First-principles data

We ran PBEsol+DMFT on the (100) surface of TaCo2Al5 in I4/mmm (d_slab = 3.9 Å) and found that its largest long-lived d-shell local moment in the paramagnetic state is 0.556 μ_B, its largest instantaneous d-electron local moment is 1.440 μ_B and its quasiparticle mass enhancement is 1.572.
When the (11-20) surface of CsPo in P63/mmc (9.3 Å film) is calculated with HSE06, the calculated Eg is 0.00 eV.
We ran HSE06 on Ga incorporated on the Zn sublattice in BaNi3Zn2 in P6/mmm (dopant: Ga, 8.33%) and found that its electronic DOS in a window of about ±0.4 eV centered on the Fermi energy is 0.316 states/eV per atom.
We ran PBEsol on the (001) surface of CaPd4P2 in P42/mnm (d_slab = 3.7 Å) and found that its workfunction is 4.03 eV.
When Zr incorporated on the Ta sublattice in Ti3Ta2NbRu6 in P-3m1 (1 out of 8) is calculated with LDA (remark: doubtful: it includes the strain energy of another functional's geometry), the substitutional energy is -0.57 eV.
We ran MACE-MPA-0 (machine-learned potential) on L12 VCo3 and found that its formation enthalpy is -0.17 eV/atom.
We ran PBEsol on Fe2Co5Si in Pbam and found that its bulk modulus is 225 GPa.
We ran MACE-MPA-0 (machine-learned potential) on SnGe4S2Se3 in R3m and found that its elastic constant C44 is 18.56 GPa, its Voigt-Reuss-Hill Poisson ratio ν_VRH is 0.302, its polycrystalline longitudinal sound velocity is 3.254 km/s, its aggregate shear-wave velocity VS is 1.734 km/s and its ΘD (elastic) is 201.4 K.